DFT results

Pm-3m LuPd(100) on I-42d MgSiAs2(110) by r2SCAN+rVV10 with HSE06 band edges (remark: this method failed a lab check: a barrier's change between two metals on one substrate) => Schottky barrier to the conduction band 0.64 eV, Schottky barrier to the valence band 1.11 eV
GaSb(110)–TaRu interface by r2SCAN with HSE06 band edges (remark: this method failed its lab check) => Schottky barrier to the conduction band 0.41 eV, Schottky barrier to the valence band 0.13 eV
ScIr2 on AlGaN2(0001) by r2SCAN with HSE06 band edges (remark: this method failed its lab check) => Schottky barrier to the conduction band 0.72 eV, Schottky barrier to the valence band 3.47 eV
Ba(110)–SrO(001) interface by r2SCAN+rVV10 with HSE06 band edges => Schottky barrier to the conduction band 0.75 eV